DFT results

Crystal & Space group & experimental value & Functional & Remark & Formation energy [eV per atom] \\
\hline
ZnSe & R3m & ZnSe (F-43m): formation enthalpy = -164.54 kJ/mol (298 K) & DFT (PBEsol) & - & -0.7 \\
Hf2MoSi2 & P4/mbm & - & r2SCAN+SOC & - & -0.8 \\
PtSbSe & Pmn2_1 & - & r2SCAN+SOC & doubtful: it includes the strain energy of another functional's geometry & -0.4 \\
Y3Rh2AgIn3 & P-62m & - & DFT-LDA & doubtful: it includes the strain energy of another functional's geometry & -0.7 \\